{"formula": "orthorhombic AsFe5Sb3", "sg": "Imm2, no. 44", "xc": "DFT (r2SCAN)", "mean distance from As to its 7 nearest neighbours [Å]": 2.637}